Simulation summary

Calculations on S at a substitutional site (S_Si) in diamond cubic elemental silicon (net spin 1 μB at charge +1 and 0 μB at charge 0) with DD-r2SCAN (remark: such values missed their lab check) yield a PL FWHM (0 K, electron capture, initial charge +1) of 0.06 eV and a 0 K emission peak width (FWHM) for capture of a VBM hole by the 0 charge state of 0.06 eV.
Calculations on Fe at an interstitial site (Fe_i) in beta-trisilicon tetranitride in No. 176 (net spin 2 μB at charge 0 and 3 μB at charge -1, in a metastable form at charge 0) with DFT-r2SCAN (remark: a lower electronic state was found; such values missed their lab check) yield a PL FWHM (0 K, electron capture, initial charge 0) of 0.41 eV and a 0 K emission peak width (FWHM) for capture of a VBM hole by the -1 charge state of 0.46 eV.
Calculations on a Ta-on-Hf substitution (Ta_Hf) in polar orthorhombic hafnium dioxide in No. 29 (net spin 1 μB at charge -4 and 0 μB at charge -5) with DFT-HSE06 (remark: an unsure charge correction; such values missed their lab check) yield a 0 K emission peak width (FWHM) for capture of a VBM hole by the -5 charge state of 0.45 eV.
With DD-r2SCAN, we obtain for a missing C atom (V_C) in 4H-carborundum in No. 186 (on the quasi-cubic site of C, net spin 0 μB at charge 0 and 1 μB at charge -1) (remark: a lower electronic state was found; one charge is never the lowest (negative U); such values missed their lab check) a 0 K emission peak width (FWHM) for capture of a VBM hole by the -1 charge state of 0.40 eV.
Calculations on a P-on-O substitution (P_O) in α-aluminium oxide (net spin 0 μB at charge +3 and 1 μB at charge +2, in a metastable form at charge +3) with DD-r2SCAN (remark: it has rearranged away from the named sites; one charge is never the lowest (negative U); such values missed their lab check) yield a PL FWHM (0 K, electron capture, initial charge +3) of 0.77 eV and a 0 K emission peak width (FWHM) for capture of a VBM hole by the +2 charge state of 0.68 eV.
With DD-r2SCAN, we obtain for interstitial K in alpha-quartz SiO2 in P3221 (net spin 1 μB at charge 0 and 0 μB at charge -1, in a metastable form at charge -1) (remark: one charge is never the lowest (negative U); such values missed their lab check) a 0 K emission peak width (FWHM) for capture of a VBM hole by the -1 charge state of 0.71 eV.
With DFT-HSE06, we obtain for H at an interstitial site (H_i) in monoclinic zirconium oxide (net spin 1 μB at charge 0 and 0 μB at charge -1, in a metastable form at charge 0) (remark: one charge is never the lowest (negative U); such values missed their lab check) a PL FWHM (0 K, electron capture, initial charge 0) of 0.63 eV.
Calculations on B on Ga's site next to a vacancy of Ga in wurtzite GaN in P63mc (net spin 3 μB at charge 0 and 2 μB at charge -1, in a metastable form at charge -1) with DFT-HSE06 (remark: the spin is unsure; such values missed their lab check) yield a PL FWHM (0 K, electron capture, initial charge 0) of 0.30 eV and a 0 K emission peak width (FWHM) for capture of a VBM hole by the -1 charge state of 0.34 eV.